compound & space group & system & theory & result \\
\hline
ZrCo$_{7}$ intermetallic & #225 & in the unit cell of ZrIr$_{7}$ & DFT-r2SCAN & mean nearest-neighbour distance 2.760 Å; average distance from the Co site to its 12 nearest neighbors 2.760 Å \\
Cu3PO4 & P-43m & - & vdW-DF2 & V/N 12.6 A^3/atom \\
K2AlF6 & P-3m1 & at 10 GPa & SevenNet-0 (machine-learned potential) & V/N 12.1 A^3/atom \\
lanthanum platinum boride (LaPt$_{12}$B$_{6}$) & #166 & - & DFT-HSE06 & V/N 14.3 A^3/atom \\